First-principles data

W$_2$ZnMgO$_8$ (space group #3) by DFT (r2SCAN) => energy relative to the composition-weighted average of ZnWO$_4$ and MgWO$_4$ in their P2/c forms -0.429 meV/atom
W$_4$Zn$_3$MgO$_{16}$ (space group #5) by GAM (remark: doubtful: it includes the strain energy of another functional's geometry) => energy relative to the composition-weighted average of ZnWO$_4$ and MgWO$_4$ in their P2/c forms -0.089 meV/atom